Calculations on SrCoCO2 [P4/mmm] with PBE yield a DOS near EF (about ±0.2 eV) of 0.659 states/eV per atom, a spin polarization near the Fermi level of -47.36 % and a max. atomic spin moment ms of 0.811 Bohr magnetons.
With PBE+D3(BJ), we obtain for CdI2-type TiTe2 ((0001) plane strained biaxially by +1%) a DOS near EF (about ±0.2 eV) of 0.470 states/eV per atom, a mean carrier speed at the Fermi energy of 4.380 10⁵ m/s, a strain energy of 1.624 meV/atom and an average in-plane normal stress (+ tensile, − compressive) of 0.978 GPa.
With LDA, we obtain for Pb2FeCoO6 (lead iron cobalt oxide) [Fm-3m] a DOS near EF (about ±0.2 eV) of 0.614 states/eV per atom, a spin polarization near the Fermi level of -11.59 % and a max. atomic spin moment ms of 2.446 Bohr magnetons.
Calculations on Li2AuSn [F-43m] with r2SCAN+D3(BJ) yield a DOS near EF (about ±0.2 eV) of 0.240 states/eV per atom and a mean carrier speed at the Fermi energy of 10.94 10⁵ m/s.
With PBE, we obtain for hexagonal close-packed Zn a DOS near EF (about ±0.2 eV) of 0.180 states/eV per atom, a mean carrier speed at the Fermi energy of 14.39 10⁵ m/s, a free-carrier plasma energy averaged over all directions of 9.268 eV, an ωp (basal plane) of 8.340 eV, a c-axis Drude plasma frequency of 10.89 eV and a ρ × λ (directional average) of 9.401 10⁻¹⁶ Ω m². When it is measured, the plasma energy is 10 eV.
Calculations on intermetallic TiWAl6 [C2/m] (+3% uniaxial strain parallel to [010]) with WC yield a DOS near EF (about ±0.2 eV) of 0.379 states/eV per atom.
With LDA, we obtain for monteponite (CdO) a DOS near EF (about ±0.2 eV) of 0.041 states/eV per atom.
Calculations on Si [Pm-3m] (at 10 GPa) with WC+SOC yield a DOS near EF (about ±0.2 eV) of 0.397 states/eV per atom and a mean carrier speed at the Fermi energy of 13.20 10⁵ m/s.
Calculations on intermetallic TiCo2Al [P4/mmm] with PBEsol yield a DOS near EF (about ±0.2 eV) of 0.628 states/eV per atom, a mean carrier speed at the Fermi energy of 2.840 10⁵ m/s, a spin polarization near the Fermi level of 22.68 %, an isotropic shear modulus μ (Hill approximation) of 95.14 GPa, a VRH-averaged elastic modulus E of 244.9 GPa and a C11 of 334.0 GPa.
Calculations on intermetallic TaMo [Cmmm] ((100) biaxial strain, ε∥ = +2.25%, ε⊥ = 0) with PBE yield a DOS near EF (about ±0.2 eV) of 0.783 states/eV per atom, a mean carrier speed at the Fermi energy of 6.121 10⁵ m/s, a strain energy of 26.25 meV/atom and an average in-plane normal stress (+ tensile, − compressive) of 10.38 GPa.
With r2SCAN, we obtain for Ta2Nb2WC5 (tantalum niobium tungsten carbide) [R-3m] ((0001) plane strained biaxially by -2%) (remark: doubtful: the k-mesh, or the interpolation on it, may be too coarse) a DOS near EF (about ±0.2 eV) of 0.342 states/eV per atom.
Calculations on Sr2RuZrO6 (strontium ruthenium zirconium oxide) [I4/m] with PBE yield a DOS near EF (about ±0.2 eV) of 0.272 states/eV per atom, a spin polarization near the Fermi level of -98.78 % and a max. atomic spin moment ms of 1.409 Bohr magnetons.
With LDA, we obtain for intermetallic Mn2AlGa2 [Cmmm] a DOS near EF (about ±0.2 eV) of 0.675 states/eV per atom, a spin polarization near the Fermi level of -25.43 % and a max. atomic spin moment ms of 2.390 Bohr magnetons.
With TPSS, we obtain for GePb2C2 [R3m] a DOS near EF (about ±0.2 eV) of 0.278 states/eV per atom.
With vdW-DF, we obtain for a sheet of NbWSe4 (niobium tungsten selenide) (in-plane strain: +1%, biaxial) a DOS near EF (about ±0.2 eV) of 0.541 states/eV per atom.
Calculations on TiN (titanium nitride) (+1% uniaxial strain parallel to [110]) with LDA yield a DOS near EF (about ±0.2 eV) of 0.409 states/eV per atom and a mean carrier speed at the Fermi energy of 7.191 10⁵ m/s.
Calculations on intermetallic SrPb3 [Pm-3m] ((111) plane strained biaxially by +2%) with r2SCAN yield a DOS near EF (about ±0.2 eV) of 0.347 states/eV per atom, a strain energy of 5.618 meV/atom and an average in-plane normal stress (+ tensile, − compressive) of 1.388 GPa.
Calculations on TiC (titanium carbide) [P63/mmc] with PBE yield a DOS near EF (about ±0.2 eV) of 0.120 states/eV per atom.
Calculations on Ba4BiSb (barium bismuth antimonide) [I4mm] with AM05 yield a DOS near EF (about ±0.2 eV) of 0.517 states/eV per atom.
With PBE, we obtain for Mn2B (manganese boride) [I4/mcm] (lattice fixed to that of Ni2B) a DOS near EF (about ±0.2 eV) of 1.003 states/eV per atom.
Calculations on W5Mo [Cmmm] with rSCAN yield a DOS near EF (about ±0.2 eV) of 0.443 states/eV per atom.
With r2SCAN, we obtain for AlGa3N3As [Cm] a DOS near EF (about ±0.2 eV) of 0.027 states/eV per atom.
With r2SCAN, we obtain for TiS2 (titanium sulfide) [P-3m1] ((0001) plane strained biaxially by +0.5%) (remark: doubtful) a DOS near EF (about ±0.2 eV) of 0.081 states/eV per atom.
Calculations on LiAgCuSe2 (lithium silver copper selenide) [C2/m] with LAK yield a DOS near EF (about ±0.2 eV) of 0.253 states/eV per atom.